First-principles data

A C atom (bonded to 3 H and N; one of 8 alike) of intact adsorbed Ta(NMe2)5 on bare C54-TiSi2(001) (coverage 0.64 per nm²) was studied in RPBE ΔSCF on r2SCAN+rVV10 geometries (remark: its lab check passed, but had no case like this; the thin slab distorts; the surface is metastable, as it has a lower form; at best metastable, as a reacted form is lower; the hole is probably overscreened in this small cell), where its C 1s binding energy (referenced to the Fermi level, calibrated to one measured line) equals 285.77 eV.
Within PBEsol ΔSCF on r2SCAN+rVV10 geometries, a C atom (bonded to 3 H and N; one of 8 alike) of intact adsorbed Sn(NMe2)4 on dehydrated a-SiO2 (strained, exposed Si sites, 1.4 free OH nm⁻²) (surface coverage 0.69 nm⁻²) (remark: its lab check passed, but had no case like this; one small patch, and a learned potential made the glass; the surface is metastable, as it has a lower form) is found to have an EB(C 1s) (adsorbate-free surface E_vac = 0, calibrated to one experimental line) of 291.63 eV.
Within r2SCAN ΔSCF on r2SCAN+rVV10 geometries, a C atom (bonded to O and Cr, and to O of the surface) of intact adsorbed Cr(CO)6 on hydroxylated m-HfO2(-111) slab with 2.3 singly coordinated and 2.3 bridge-bonded OH groups per nm² of surface (surface coverage 0.76 nm⁻²) (remark: its lab check passed, but had no case like this; a bond of the surface opens; less sure, as electrons probably drifted into a level that the hole pulls down) is found to have an EB(C 1s) (adsorbate-free surface E_vac = 0, calibrated to one experimental line) of 292.35 eV.
Within HSE06 ΔSCF on r2SCAN+rVV10 geometries, a C atom (in C7H10NZr; bonded to H, 2 C and Zr; one of 5 alike) of the adsorbed product of the step O-Zr(C5H5)(NMe2)2* → O-Zr(C5H5)(NMeCH2)* + HNMe2 (earlier: ZrCp(NMe2)3 binds at O-H and loses NMe2 as HNMe2) on hydroxylated m-ZrO2(-111) at a bridging OH coverage of 4.5 nm⁻² (surface coverage 0.75 nm⁻²) (remark: its lab check passed, but had no case like this; the product may have lower forms) is found to have an EB(C 1s) (adsorbate-free surface E_vac = 0, calibrated to one experimental line) of 289.38 eV.
Within HSE06 ΔSCF on r2SCAN+rVV10 geometries, a C atom (in C2H5Zn; bonded to 2 H, C and Zn) of reacted ZnEt2 (split into C2H5Zn (on Ga and O) and C2H5 (on Ga)) on clean β-Ga2O3(010) surface (surface coverage 0.73 nm⁻²) (remark: its lab check passed, but had no case like this; the surface is metastable, as it has a lower form; other products may be lower) is found to have an EB(C 1s) (adsorbate-free surface E_vac = 0, calibrated to one experimental line) of 290.77 eV.
A C atom (bonded to 3 H and C) of intact adsorbed BuOH on bare Co(0001) (coverage 1.19 per nm²) was studied in PBEsol ΔSCF on r2SCAN+rVV10 geometries (remark: its lab check passed, but had no case like this; the hole is probably overscreened in this small cell), where its C 1s binding energy (referenced to the Fermi level, calibrated to one measured line) equals 284.67 eV.
Within PBEsol ΔSCF on r2SCAN+rVV10 geometries, a C atom (bonded to 2 H and 2 C) of intact adsorbed Si(nPr)Cl3 on W(110) (clean surface) (surface coverage 0.88 nm⁻²) (remark: its lab check passed, but had no case like this; at best metastable, as a reacted form is lower) is found to have a C 1s binding energy (referenced to the Fermi level, calibrated to one measured line) of 285.15 eV.
A C atom (in C16H41N4Ta; bonded to N and 3 C) of reacted Ta(NtBu)(NEt2)3 (turned into C16H41N4Ta (with H2 from the slab, on O)) on amorphous Al2O3 surface at a coverage of 7.2 OH per nm² (surface coverage 0.45 nm⁻²) was studied in PBEsol ΔSCF on r2SCAN+rVV10 geometries (remark: its lab check passed, but had no case like this; one small patch, and a learned potential made the glass; the surface is metastable, as it has a lower form; other products may be lower), where its EB(C 1s) (adsorbate-free surface E_vac = 0, calibrated to one experimental line) equals 290.85 eV.
Within PBEsol ΔSCF on r2SCAN+rVV10 geometries, a C atom (in C6H17N2Si; bonded to 2 H and Si, and to Si of the surface) of reacted SiMe2(NMe2)2 (split into C6H17N2Si (on N and Si) and H (on N)) on clean β-Si3N4(0001) surface (surface coverage 0.67 nm⁻²) (remark: its lab check passed, but had no case like this; the surface is metastable, as it has a lower form; other products may be lower) is found to have an EB(C 1s) (adsorbate-free surface E_vac = 0, calibrated to one experimental line) of 289.42 eV.
A C atom (bonded to H, 2 C and Hf; one of 5 alike) of intact adsorbed HfCp(NMe2)3 on hydroxylated anatase TiO2(001) at a terminal OH coverage of 4.7 nm⁻² (surface coverage 0.78 nm⁻²) was studied in PBEsol ΔSCF on r2SCAN+rVV10 geometries (remark: its lab check passed, but had no case like this; the real surface's full reconstruction is left out; at best metastable, as a reacted form is lower), where its EB(C 1s) (adsorbate-free surface E_vac = 0, calibrated to one experimental line) equals 290.22 eV.
Within PBEsol ΔSCF on r2SCAN+rVV10 geometries, a C atom (bonded to 2 H, C and Ga; one of 2 alike) of intact adsorbed GaEt3 on distorted cubic TaN(100) without adsorbates (surface coverage 0.65 nm⁻²) (remark: its lab check passed, but had no case like this; the thin slab distorts; the surface is metastable, as it has a lower form; the slab is probably too thin, so it may be 0.4 eV off; the hole is probably overscreened in this small cell) is found to have a C 1s binding energy (referenced to the Fermi level, calibrated to one measured line) of 284.71 eV.
Within PBEsol ΔSCF on r2SCAN+rVV10 geometries, a C atom (bonded to 3 H and C; one of 3 alike) of intact adsorbed tBuOH on Ir(111) (clean surface) (surface coverage 0.98 nm⁻²) (remark: its lab check passed, but had no case like this) is found to have a C 1s binding energy (referenced to the Fermi level, calibrated to one measured line) of 284.21 eV.
Within r2SCAN ΔSCF on r2SCAN+rVV10 geometries, a C atom (in C2H5; bonded to 3 H and C) of the adsorbed product of the step ZnEt2 → ZnEt* + Et* on Ag(111) (clean surface) (surface coverage 0.87 nm⁻²) (remark: its lab check passed, but had no case like this; the product may have lower forms) is found to have a C 1s binding energy (referenced to the Fermi level, calibrated to one measured line) of 284.13 eV.
Within PBEsol ΔSCF on r2SCAN+rVV10 geometries, a C atom (in a molecule with no bond to the surface; bonded to 2 H, C and Al; one of 3 alike) of intact adsorbed AlEt3 on Ru(0001) surface with a monolayer of hydrogen adsorbed at fcc hollow sites (surface coverage 0.99 nm⁻²) (remark: its lab check passed, but had no case like this) is found to have a C 1s binding energy (referenced to the Fermi level, calibrated to one measured line) of 282.89 eV.
A C atom (in C5MoO5; bonded to O and Mo) of reacted Mo(CO)6 (split into C5MoO5 (on Cu) and CO (on Cu)) on Cu(100) (clean surface) (surface coverage 0.99 nm⁻²) was studied in r2SCAN ΔSCF on r2SCAN+rVV10 geometries (remark: its lab check passed, but had no case like this; other products may be lower; a charge-transfer final state, so the main line may lie higher), where its C 1s binding energy (referenced to the Fermi level, calibrated to one measured line) equals 286.18 eV.
Within PBEsol ΔSCF on r2SCAN+rVV10 geometries, a C atom (in C2H5; bonded to 3 H and C) of reacted ZnEt2 (split into C2H5Zn (on Ge) and C2H5 (on Si)) on bare Si0.5Ge0.5(100), with buckled dimers (p(2×2)) (coverage 0.82 per nm²) (remark: its lab check passed, but had no case like this; one random arrangement of the alloy; other products may be lower) is found to have an EB(C 1s) (adsorbate-free surface E_vac = 0, calibrated to one experimental line) of 289.35 eV.